Computed values

With DFT (PBEsol), we obtain for anatase TiO2 (-3% biaxial strain parallel to (110), zero out-of-plane strain) a mean in-plane normal stress in the tension-positive convention of -13.51 GPa.
With DFT (PBEsol), we obtain for theta-Al2O3 [C2/m] (+3% (001) biaxial strain) a mean in-plane normal stress in the tension-positive convention of 11.37 GPa.
Calculations on In2GeSiO7 [Cm] (+2% biaxial strain parallel to (001), zero out-of-plane strain) with DFT (PBEsol) yield a mean in-plane normal stress in the tension-positive convention of 5.558 GPa.
Calculations on orthorhombic ZnGeN2 (-3% (001) biaxial strain) with DFT (PBEsol) (remark: doubtful) yield a mean in-plane normal stress in the tension-positive convention of -13.15 GPa.
Calculations on diaboleite (H4Pb2CuO4Cl2) (-1% (001) biaxial strain) with DFT (PBEsol) yield a mean in-plane normal stress in the tension-positive convention of -1.028 GPa.
Calculations on hexagonal La2O2S [P-3m1] (-1.2% biaxial strain in the (11-20) plane) with DFT (LDA) yield a mean in-plane normal stress in the tension-positive convention of -2.251 GPa.
With DFT (r2SCAN), we obtain for NaPO3 [R-3c] (+3% biaxial strain in the (0001) plane) a mean in-plane normal stress in the tension-positive convention of 2.471 GPa.
Calculations on BaPbSn2O6 [P4/mmm] (-1.6% biaxial strain in the (001) plane) with DFT (PBE) yield a mean in-plane normal stress in the tension-positive convention of -4.912 GPa.